Task: estimate the r2SCAN result for sillenite Bi₁₂SiO₂₀ (110) (Bi-terminated, with 3 O beneath, from the bulk band edges).
Answer: IP 5.65 eV

Task: estimate the HSE06 result for vacancy-ordered double perovskite Cs₂SnCl₆ (331) (terminated by 2 Cl, with CsCl beneath, from the bulk band edges).
Answer: IP 8.16 eV

Q: What does HSE06 give for the (100) surface of In2GaAs3 (I-4m2) (ending in In2GaAs3 over In2GaAs3, from the bulk band edges)?
A: The IP is 5.18 eV.

Task: estimate the r2SCAN result for DyMoO₄Cl (110) (C2/m) (Cl-terminated, with O beneath, from the bulk band edges) (remark: 4f levels left out).
Answer: IP 8.64 eV

Task: estimate the r2SCAN result for CuMg₅O₆ (131) (C2/m) (CuMg₅O₆-terminated, with CuMg₅O₆ beneath, from the bulk band edges).
Answer: IP 4.08 eV

Task: estimate the r²SCAN+U result for KV(SO₄)₂ (100) (C2/m) (O-terminated, with O beneath, from the bulk band edges).
Answer: IP 7.33 eV

Q: What does HSE06 give for Ca₅MnO₆ (511̄) (C2/m) (Ca₅MnO₆-terminated, with Ca₅MnO₆ beneath, from the bulk band edges)?
A: The IP is 4.12 eV.

Q: What does r2SCAN give for half-Heusler VRuSb (111) (V-terminated, with Ru beneath, from the bulk band edges)?
A: The IP is 4.08 eV.